{"compound": "Pr3Ni13B2", "space_group": "P6/mmm, no. 191", "method": "r2SCAN", "ΔHf [eV per atom]": -0.32}
{"compound": "fcc Sc", "method": "r2SCAN+rVV10", "net magnetic moment μ [μB per atom]": 0.92}
{"compound": "TlSbTe2", "space_group": "R-3m, no. 166", "method": "HSE06", "calculated energy band gap [eV]": 0.42}
{"compound": "La2InSi2", "space_group": "P4/mbm", "method": "r2SCAN+rVV10", "modulus of elasticity in shear [GPa]": 39, "Young's modulus E [GPa]": 97}
{"compound": "cubic antiperovskite Sr3BiN", "method": "r2SCAN+rVV10", "average volume per atom [A^3/atom]": 28.1}
{"compound": "Y6SbO12", "space_group": "R-3, no. 148", "method": "r2SCAN", "net magnetic moment μ [μB per atom]": 0.05}
{"compound": "Sr2PdSn6(110) surface", "space_group": "Cmce, no. 64", "method": "PBEsol", "remark": "perhaps lowered by a distortion", "specific surface energy [J/m2]": 0.73}
{"compound": "AgCuZnSnS4", "space_group": "I-4", "system": "(100) surface", "method": "r2SCAN+rVV10", "specific surface energy [J/m2]": 0.77}
{"compound": "Er3GeN2(10-11) surface", "space_group": "P63/mmc, no. 194", "method": "r2SCAN", "specific surface energy [J/m2]": 1.46}
{"compound": "Heusler Cu2ZrIn(331) surface", "method": "r2SCAN", "specific surface energy [J/m2]": 1.62}
{"compound": "Bi2InTe4", "space_group": "R-3m, no. 166", "method": "rev-vdW-DF2", "crystal density [g cm⁻³]": 7.41, "formation energy with respect to competing phases [meV/atom]": 15, "density of states at the Fermi energy [per eV per atom]": 0.58}
{"compound": "Li2CdSiS4", "space_group": "Pmn21, no. 31", "method": "the study of doping limits (r2SCAN, against HSE06's band edges)", "p-type dopability limit above the valence band edge [eV]": 0.96, "n-type doping limit (E_CBM − EF) [eV]": 1.06, "doping limit (lesser of n-type and p-type) [eV]": 0.96}